We ran HISS on near-interfacial O_i defect in an a-Hf$_{0.5}$Zr$_{0.5}$O$_2$/a-SiO$_2$ stack (interface 1, 4.0 Å into a-Hf$_{0.5}$Zr$_{0.5}$O$_2$, bonds to 3 Hf + 1 O (q = +2) and to 1 Hf + 1 Si (q = -2)) (remark: one site in one model; includes a wider rearrangement of the stack; the defect moves or rebonds away from this site; not converged with the cell's size; its depth differs with its charge; the same calculation in HSE06 missed its lab check) and found that its 0/-2 CTL referenced to the VBM of amorphous Hf$_{0.5}$Zr$_{0.5}$O$_2$ is 2.01 eV.